Calculated properties

Calculations on an O atom (bonded to 3 In and 1 Zn at 2.02 to 2.19 Å) in underdense amorphous InGaZnO₄ of density 5.53 g/cm³ (quenched, defect-free, sample ID 2) with HSE06 on r2SCAN geometries (remark: such values missed their lab check; a learned potential made the glass) yield a ¹⁷O quadrupolar coupling constant C_Q of -2.40 MHz.